DFT results

| Crystal | Space group | Case | Method | DOS near EF (about ±0.4 eV) [states/eV per atom] |
|---|---|---|---|---|
| Hf4 Se3 Te5 | #156 | Te_Se^{0} (site 3 of 3), simulation box of 36 atoms | PBE+D3(BJ) | 0.251 |